Simulation summary

[DFT-PBEsol] Ge3Si3N8 (C2, monoclinic), neutral Ge vacancy defect (Vac(Ge)) (site 1 of 2), 28-atom simulation cell, with respect to the elemental phases: formation energy = 8.7 eV
[PET-MAD-S 1.6 (machine-learned potential)] WC-type tungsten mononitride, substitutional Mo impurity at the W site (Mo(W)), 1 of 18 replaced: substitution energy E_sub = -0.6 eV
[DFT (LDA)] Ge3N4 (I-43d), Hf substituting for Ge, 1 in 12 (remark: doubtful: it includes the strain energy of another functional's geometry): substitution energy E_sub = -2.8 eV
[MACE-MPA-0 (machine-learned potential)] IrCo6 (C2/m), (100) surface, 4.1 Å film: γ_surf = 2.3 J/m²